Calculated properties

| Crystal | Case | Functional | Remark | Result |
|---|---|---|---|---|
| V_O in an a-SiO2 stack with Ru(0001) electrodes on both sides and 1.1 excess O/nm² | interface #2, 6.4 Å from the electrode's outermost atomic layer, in amorphous SiO2, CN = 2 (Si), 10.5×10¹³/cm² | LAK | one site in one model | charge state at the electrode's Fermi level 0.00 e; number of Bader electrons that the electrode gains from the defect 0.00 |
| amorphous phase of In-Ga-Zn-O with 1:3:2 cation stoichiometry | O atom (bonded to 1 In, 2 Ga and 1 Zn; to 2 Ga and 1 Zn without the defect; 3.89 Å from the defect) at an O vacancy (charge +2; the missing O was bonded to 3 Ga; nearest metals Ga at 2.3 Å, Ga at 2.6 Å, Ga at 2.8 Å, Ga at 2.8 Å and Zn at 2.9 Å) | HSE06 on r2SCAN geometries | such values missed their lab check; a learned potential made the glass | quadrupole coupling C_Q of ¹⁷O 4.22 MHz |
| short-circuited TaN(111)/Pca2_1-ZrO2(001)/TaN(111) heterostructure with each electrode terminated by its Ta plane | 8 cation planes thick, rock-salt TaN strained to fit the film, abrupt single-domain model, polarization counted from cubic fluorite, at the interface that the polarization points away from | r2SCAN+rVV10 | not checked against measurements; an electrode reconstructed | areal density of contacts from the film's O to the electrode's Ta 22.5 per nm²; shortest length of contacts from the film's O to the electrode's Ta 2.12 Å; mean length of contacts from the film's O to the electrode's Ta 2.18 Å; areal density of contacts from the film's Zr to the electrode's Ta 26.3 per nm²; shortest length of contacts from the film's Zr to the electrode's Ta 2.95 Å; mean length of contacts from the film's Zr to the electrode's Ta 3.51 Å |
| gaseous WF5 | name: tungsten pentafluoride | binary-encounter-Bethe (BEB) theory on Hartree-Fock orbitals with an ωB97M-V threshold | not checked against measurements; Hartree-Fock's electronic state may differ from DFT's | total electron-impact ionization cross section at 70 eV 7.10 Å²; total electron-impact ionization cross section at 100 eV 7.87 Å²; total electron-impact ionization cross section at 200 eV 7.53 Å²; total electron-impact ionization cross section at 500 eV 5.13 Å²; total electron-impact ionization cross section at 1000 eV 3.30 Å² |